Relaxed structures from a DFT study of Ta substituting for Al at the Σ3 (112)[1-10] symmetric tilt grain boundary in CsCl-type RhAl

They can include metastable forms and reference structures, such as a clean host or a free molecule. Learned potentials proposed many of the starting structures, and made any amorphous part.

A slab (Al95Rh96Ta), relaxed in r2SCAN with the first 24 atoms held:
192
Lattice="8.4246 5.159 0 -8.4246 5.159 0 0 0 41.01" pbc="T T F"
Rh -4.213 4.344 18.525
Rh 0 4.344 18.525
Rh 4.213 4.344 18.525
Rh 0 9.503 18.525
Al 0 1.785 18.557
Al -4.212 6.944 18.557
Al 0 6.944 18.557
Al 4.212 6.944 18.557
Rh -2.107 2.648 19.896
Rh 2.106 2.648 19.896
Al -6.319 5.22 19.896
Al -2.106 5.22 19.896
Al 2.106 5.22 19.896
Al 6.318 5.22 19.896
Rh -2.106 7.807 19.896
Rh 2.106 7.807 19.896
Al 0 1.784 21.236
Al -4.212 6.943 21.236
Al 0 6.943 21.236
Al 4.212 6.943 21.236
Rh -4.213 4.344 21.27
Rh 0 4.344 21.27
Rh 4.213 4.344 21.27
Rh 0 9.503 21.27
Al -4.218 3.414 6.512
Al -0.005 3.414 6.512
Al 4.207 3.414 6.512
Al -0.005 8.573 6.512
Rh -0.006 0.825 6.586
Rh -4.218 5.984 6.586
Rh -0.006 5.984 6.586
Rh 4.207 5.984 6.586
Al -2.112 1.666 7.524
Al 2.1 1.666 7.524
Al -2.112 6.825 7.524
Al 2.1 6.825 7.524
Rh -6.324 4.222 7.65
Rh -2.112 4.222 7.65
Rh 2.101 4.222 7.65
Rh 6.313 4.222 7.65
Rh -0.007 2.56 8.914
Al -4.219 5.146 8.856
Al -0.007 5.146 8.856
Al 4.205 5.146 8.856
Rh -4.22 7.719 8.914
Rh -0.007 7.719 8.914
Rh 4.205 7.719 8.914
Al -0.007 10.305 8.856
Al -2.113 3.432 10.037
Al 2.099 3.432 10.037
Al -2.113 8.591 10.037
Al 2.099 8.591 10.037
Rh -6.325 6.015 10.1
Rh -2.113 6.015 10.1
Rh 2.099 6.015 10.1
Rh 6.311 6.015 10.1
Al -0.006 1.715 11.293
Rh -4.219 4.294 11.303
Rh -0.007 4.294 11.303
Rh 4.206 4.294 11.303
Al -4.218 6.874 11.293
Al -0.006 6.874 11.293
Al 4.206 6.874 11.293
Rh -0.006 9.453 11.303
Rh -2.112 2.594 12.52
Rh 2.1 2.594 12.52
Al -6.324 5.165 12.5
Al -2.112 5.165 12.5
Al 2.101 5.165 12.5
Al 6.313 5.165 12.5
Rh -2.112 7.752 12.52
Rh 2.1 7.753 12.52
Rh -0.005 0.869 13.72
Al -4.217 3.456 13.72
Al -0.004 3.456 13.72
Al 4.208 3.456 13.72
Rh -4.217 6.028 13.72
Rh -0.005 6.028 13.72
Rh 4.208 6.028 13.72
Al -0.005 8.615 13.72
Al -2.11 1.738 14.947
Al 2.103 1.738 14.947
Rh -6.322 4.325 14.944
Rh -2.11 4.325 14.944
Rh 2.103 4.325 14.944
Rh 6.315 4.325 14.944
Al -2.11 6.897 14.947
Al 2.103 6.897 14.947
Rh -4.215 2.603 16.122
Rh -0.002 2.603 16.122
Rh 4.21 2.603 16.122
Rh -0.002 7.762 16.122
Al -0.002 0.03 16.168
Al -4.215 5.189 16.168
Al -0.002 5.189 16.168
Al 4.21 5.189 16.168
Al -2.107 3.474 17.413
Al 2.105 3.474 17.413
Rh -6.32 6.067 17.387
Rh -2.107 6.067 17.386
Rh 2.105 6.067 17.387
Rh 6.317 6.067 17.387
Al -2.107 8.633 17.413
Al 2.105 8.633 17.413
Al -2.107 3.473 22.376
Al 2.106 3.473 22.378
Rh -6.319 6.067 22.408
Rh -2.107 6.067 22.407
Rh 2.105 6.066 22.408
Rh 6.317 6.066 22.408
Al -2.107 8.632 22.377
Al 2.105 8.632 22.378
Al -0.002 0.03 23.627
Al -4.215 5.189 23.626
Al -0.002 5.189 23.626
Al 4.21 5.189 23.627
Rh -4.214 2.603 23.672
Rh -0.002 2.603 23.672
Rh 4.211 2.604 23.673
Rh -0.002 7.763 23.674
Al -2.109 1.736 24.842
Al 2.103 1.737 24.842
Al -2.109 6.896 24.84
Al 2.104 6.896 24.842
Rh -6.321 4.32 24.855
Rh -2.109 4.32 24.85
Rh 2.103 4.32 24.855
Rh 6.316 4.32 24.855
Rh -0.004 0.872 26.076
Al -4.217 3.455 26.075
Al -0.003 3.455 26.075
Al 4.208 3.457 26.078
Rh -4.216 6.032 26.074
Rh -0.004 6.031 26.074
Rh 4.208 6.031 26.075
Al -0.003 8.616 26.078
Rh -2.111 2.584 27.285
Rh 2.101 2.584 27.287
Al -6.323 5.166 27.284
Al -2.111 5.161 27.268
Al 2.1 5.166 27.284
Al 6.313 5.166 27.285
Rh -2.111 7.743 27.284
Rh 2.102 7.743 27.287
Al -0.007 1.719 28.515
Rh -4.216 4.306 28.491
Rh -0.009 4.306 28.491
Rh 4.203 4.308 28.497
Al -4.22 6.878 28.514
Al -0.005 6.878 28.513
Al 4.207 6.878 28.515
Rh -0.002 9.467 28.497
Al -2.113 3.425 29.721
Al 2.083 3.433 29.715
Rh -6.324 6.009 29.715
Rh -2.113 5.996 29.696
Rh 2.098 6.009 29.714
Rh 6.311 6.005 29.716
Al -2.113 8.591 29.712
Al 2.115 8.593 29.715
Rh -0.012 2.565 30.919
Rh 4.197 2.575 30.919
Rh -0.002 7.733 30.917
Rh 4.208 7.725 30.919
Al -4.235 5.129 30.98
Al 0.008 5.128 30.979
Al 4.197 5.146 30.979
Al -0.001 10.304 30.98
Rh -2.114 4.247 32.129
Rh -6.333 4.258 32.114
Rh 2.103 4.257 32.113
Rh 6.308 4.282 32.121
Al -2.115 1.698 32.166
Al 2.092 1.689 32.165
Al 2.104 6.848 32.163
Ta -2.114 6.849 32.261
Rh -0.017 0.767 33.367
Rh -4.249 5.889 33.404
Rh 0.023 5.889 33.402
Rh 4.212 5.925 33.367
Al -4.227 3.348 33.525
Al -0.002 3.349 33.528
Al 4.196 3.377 33.558
Al 0.001 8.537 33.556
Rh 2.1 2.491 34.443
Rh 2.097 7.65 34.442
Rh -2.115 2.519 34.451
Al -6.389 5.079 34.542
Al 2.161 5.078 34.543
Al 6.308 5.151 34.523
Rh -2.114 7.663 34.536
Al -2.113 5.066 34.591

A slab (Al95Rh96Ta), relaxed in r2SCAN with the first 24 atoms held:
192
Lattice="8.4246 5.159 0 -8.4246 5.159 0 0 0 41.01" pbc="T T F"
Rh -4.213 4.344 18.525
Rh 0 4.344 18.525
Rh 4.213 4.344 18.525
Rh 0 9.503 18.525
Al 0 1.785 18.557
Al -4.212 6.944 18.557
Al 0 6.944 18.557
Al 4.212 6.944 18.557
Rh -2.107 2.648 19.896
Rh 2.106 2.648 19.896
Al -6.319 5.22 19.896
Al -2.106 5.22 19.896
Al 2.106 5.22 19.896
Al 6.318 5.22 19.896
Rh -2.106 7.807 19.896
Rh 2.106 7.807 19.896
Al 0 1.784 21.236
Al -4.212 6.943 21.236
Al 0 6.943 21.236
Al 4.212 6.943 21.236
Rh -4.213 4.344 21.27
Rh 0 4.344 21.27
Rh 4.213 4.344 21.27
Rh 0 9.503 21.27
Al -4.218 3.423 6.513
Al -0.006 3.423 6.513
Al 4.206 3.423 6.513
Al -0.006 8.582 6.513
Rh -0.006 0.833 6.588
Rh -4.218 5.992 6.588
Rh -0.006 5.992 6.588
Rh 4.206 5.992 6.588
Al -2.113 1.675 7.527
Al 2.099 1.675 7.527
Al -2.113 6.834 7.527
Al 2.099 6.834 7.527
Rh -6.324 4.231 7.652
Rh -2.112 4.231 7.652
Rh 2.1 4.231 7.652
Rh 6.312 4.231 7.652
Rh -0.008 2.569 8.916
Al -4.22 5.154 8.858
Al -0.007 5.154 8.858
Al 4.205 5.154 8.858
Al 8.417 5.154 8.858
Rh -4.22 7.728 8.916
Rh -0.008 7.728 8.916
Rh 4.205 7.728 8.916
Al -2.114 3.44 10.039
Al 2.099 3.44 10.039
Al -2.114 8.599 10.039
Al 2.099 8.599 10.039
Rh -6.326 6.023 10.101
Rh -2.114 6.023 10.101
Rh 2.099 6.023 10.101
Rh 6.311 6.023 10.101
Al -0.007 1.722 11.295
Rh -4.219 4.301 11.305
Rh -0.007 4.301 11.305
Rh 4.205 4.301 11.305
Al -4.219 6.881 11.295
Al -0.007 6.881 11.295
Al 4.206 6.881 11.295
Rh -0.007 9.46 11.305
Rh -2.112 2.6 12.522
Rh 2.1 2.6 12.522
Al -6.324 5.172 12.501
Al -2.112 5.172 12.501
Al 2.1 5.172 12.501
Al 6.313 5.172 12.501
Rh -2.112 7.759 12.522
Rh 2.1 7.759 12.522
Rh -0.005 0.874 13.722
Al -4.217 3.461 13.721
Al -0.005 3.461 13.721
Al 4.208 3.461 13.721
Rh -4.217 6.033 13.722
Rh -0.005 6.033 13.722
Rh 4.207 6.033 13.722
Al -0.005 8.62 13.721
Al -2.11 1.743 14.948
Al 2.103 1.743 14.948
Rh -6.322 4.329 14.946
Rh -2.11 4.329 14.946
Rh 2.103 4.329 14.946
Rh 6.315 4.329 14.946
Al -2.11 6.902 14.948
Al 2.103 6.902 14.948
Rh -4.215 2.606 16.123
Rh -0.002 2.606 16.123
Rh 4.21 2.606 16.123
Rh -0.002 7.765 16.123
Al -0.003 0.033 16.169
Al -4.215 5.192 16.169
Al -0.003 5.192 16.169
Al 4.21 5.192 16.169
Al -2.107 3.476 17.414
Al 2.105 3.476 17.414
Rh -6.32 6.069 17.387
Rh -2.107 6.069 17.387
Rh 2.105 6.069 17.387
Rh 6.317 6.069 17.387
Al -2.107 8.635 17.413
Al 2.105 8.635 17.413
Al -2.107 3.476 22.377
Al 2.105 3.476 22.377
Rh -6.32 6.069 22.407
Rh -2.107 6.069 22.405
Rh 2.105 6.069 22.407
Rh 6.317 6.069 22.406
Al -2.107 8.635 22.376
Al 2.106 8.634 22.377
Al -0.002 0.034 23.625
Al -4.214 5.193 23.625
Al -0.002 5.193 23.624
Al 4.21 5.193 23.625
Rh -4.214 2.608 23.672
Rh -0.002 2.608 23.672
Rh 4.209 2.608 23.671
Rh -0.001 7.767 23.671
Al -2.109 1.743 24.842
Al 2.103 1.742 24.841
Rh 6.315 4.328 24.849
Al -2.109 6.901 24.835
Al 2.103 6.901 24.841
Rh -6.321 4.326 24.853
Rh -2.109 4.326 24.852
Rh 2.103 4.326 24.853
Rh -0.004 0.881 26.074
Al -4.216 3.464 26.076
Al -0.004 3.464 26.076
Al 4.207 3.465 26.073
Rh -4.217 6.038 26.071
Rh -0.004 6.039 26.071
Rh 4.207 6.04 26.074
Al -0.003 8.624 26.073
Rh -2.111 2.594 27.287
Rh 2.101 2.594 27.285
Al -6.323 5.175 27.282
Al -2.112 5.172 27.276
Al 2.099 5.175 27.282
Al 6.313 5.177 27.28
Rh -2.112 7.754 27.27
Rh 2.101 7.753 27.285
Al -0.006 1.731 28.515
Rh -4.219 4.317 28.494
Rh -0.006 4.316 28.493
Rh 4.205 4.319 28.49
Al -4.219 6.889 28.509
Al -0.006 6.889 28.509
Al 4.206 6.89 28.515
Rh -0.006 9.477 28.489
Al -2.113 3.437 29.719
Al 2.1 3.44 29.716
Rh -6.322 6.018 29.712
Rh -2.114 6.017 29.691
Rh 2.094 6.019 29.711
Rh 6.311 6.01 29.715
Al -2.113 8.592 29.686
Al 2.098 8.598 29.717
Rh -0.003 2.579 30.922
Rh 4.22 2.591 30.909
Rh 4.198 7.738 30.921
Rh -0.025 7.75 30.909
Al -4.219 5.156 30.977
Al -0.01 5.156 30.977
Al 4.2 5.16 30.969
Al 8.419 5.16 30.969
Al 2.12 1.712 32.143
Rh -6.337 4.286 32.106
Rh -2.115 4.278 32.104
Rh 2.105 4.285 32.106
Rh 6.309 4.285 32.133
Al -2.115 6.844 32.124
Al 2.074 6.871 32.143
Al -2.116 1.728 32.154
Rh -0.052 0.762 33.402
Rh -4.211 5.935 33.368
Rh -0.019 5.935 33.369
Rh 4.246 5.919 33.402
Al 4.155 3.345 33.511
Al -4.207 3.393 33.495
Al -0.024 3.393 33.498
Al 0.041 8.505 33.51
Rh 2.051 2.503 34.423
Rh -2.113 7.694 34.419
Rh 2.144 7.662 34.423
Rh -2.118 2.499 34.48
Al -6.321 5.109 34.508
Al -2.115 5.113 34.531
Al 2.089 5.107 34.508
Ta 6.31 5.051 34.569
